Calculated properties

* Ga1 N2 Y1 (P-4m2, tetragonal), under biaxial strain of -3% in the (001) plane, other dimensions fixed: PBE0@PBE calculated minimum vertical band gap 3.973 eV
* RbLuTe2 (R-3m): HSE06@PBE calculated minimum vertical band gap 2.852 eV